1. Mg2Ga2Se3S2 in P-3m1, (0001) surface, ending in Se over Ga: r2SCAN+rVV10 cleavage energy 15.9 meV Å⁻², average surface stress (fxx + fyy)/2 (positive in tension) 0.0 N/m
2. B0.927Ga0.073As in F-43m, cubic, random substitutional alloy: r²SCAN average B–As nearest-neighbor distance 2.09 Å, average Ga–As nearest-neighbor distance 2.31 Å
3. La6Ir3Au2 in C2/m, (131) surface, ending in 3 La over Ir3Au2: r²SCAN work function φ 3.01 eV
4. orthorhombic Ca2SnO4 (calcium orthostannate) in Imma, orthorhombic, calcium-on-tin antisite defect (CaSn): r2SCAN with HSE06 band edges (remark: further charges may be stable) (-1/-2) charge transition level above the VBM 1.74 eV, (-1/-2) charge transition level below the CBM 2.00 eV
5. α-Al2O3 in R-3c, Ti on Al's site next to interstitial H: HSE defect magnetic moment μ in the q = +2 state 0 μ_B, defect magnetic moment μ in the q = +1 state 1 μ_B, defect magnetic moment μ in the q = 0 state 0 μ_B, defect magnetic moment μ in the q = -1 state 1 μ_B, defect magnetic moment μ in the q = -2 state 2 μ_B
6. A-type lanthanum oxide, hydrogen–silicon complex (H_i–Si_La): HSE metastable (+2/+1) charge transition level above the VBM 4.62 eV, metastable (+2/+1) charge transition level below the CBM 0.68 eV, metastable (+1/0) charge transition level above the VBM 2.48 eV, metastable donor ionization energy (+1/0) 2.83 eV, metastable acceptor ionization energy (0/-1) 5.24 eV, metastable (0/-1) charge transition level below the CBM 0.07 eV
7. monoclinic TmMoO4F in C2/m, monoclinic, oxygen vacancy (VO), site 8j at 0.21 0.31 0.16, in the growth that favours it most: r2SCAN with HSE06 band edges (remark: further charges may be stable) charge-state +2 formation energy (EF at the VB maximum) -5.09 eV, charge-state +1 formation energy (EF at the VB maximum) -1.73 eV, charge-state 0 formation energy (EF at the VB maximum) 3.00 eV, charge-state -1 formation energy (EF at the VB maximum) 8.04 eV
8. (110) monoclinic Cu2ZnSnTe3Se surface in Cm, monoclinic, Te termination above Zn and, on the other side, Cu termination above Te: r2SCAN+rVV10 γ_avg 0.67 J m⁻², mean tensile surface stress averaged over in-plane directions 0.8 N/m
9. HgCd3Te4 in I-42m, Te vacancy, in the growth that favours it most: r2SCAN+rVV10 with HSE06 band edges (remark: further charges may be stable) ΔHf (EF = E_VBM + Eg/2) 1.77 eV
10. trigonal BaMg5As4 in P-3m1, trigonal, native arsenic interstitial (As_i): HSE (+1/-1) charge transition level above the VBM 0.72 eV, (+1/-1) charge transition level below the CBM 0.67 eV
11. (001) triclinic BiCuW2O8 surface in P-1, triclinic, a half layer of Bi termination above O: r²SCAN lowest empty surface level below the bottom of the conduction band 0.21 eV, average surface stress (fxx + fyy)/2 (positive in tension) 0.3 N/m
12. orthorhombic CaTiO3 in Pnma, Li on Ca's site: r2SCAN with HSE06 band edges (remark: further charges may be stable; By its imaginary polar vibration the perfect crystal would distort at 0 K, and these numbers are for the undistorted form) (+2/-1) charge transition level above the VBM 0.81 eV, (+2/-1) charge transition level below the CBM 3.11 eV
13. (0001) rhombohedral barium bismuthate surface, a half layer of Bi termination above BaO3, from the bulk band edges: r²SCAN EA 3.33 eV
14. (11-1) monoclinic SrV(AsO4)2 surface in C2/m, monoclinic, O termination above Sr, from the bulk band edges: r2SCAN+U EA 4.41 eV
15. Magnéli phase V8O15: r²SCAN net spin moment 0.43 μB per atom
16. (010) orthorhombic SrRh2O4 surface in Pmmn, orthorhombic, a half layer of Sr termination above 2 O, from the bulk band edges: HSE EA -0.79 eV